Sc3AsSeS [Imm2] (biaxially strained by -1.5% in the (001) plane) was studied in DFT-r2SCAN, where its atomic volume equals 19.2 Å³/atom.